BEEF-vdW run on (001) Ti2Fe3Pt4 surface (space group #12), slab thickness = 15.3 Å (remark: doubtful) finished: density of electronic states g(E) within roughly 0.2 eV on either side of the Fermi level = 0.867 states/eV per atom, DOS spin polarization near EF = -26.27 %, largest local magnetic moment (spin contribution) = 2.946 μ_B
PBEsol run on (010) TbNbO4 surface (space group #15), slab thickness = 5.5 Å finished: electron work function = 5.17 eV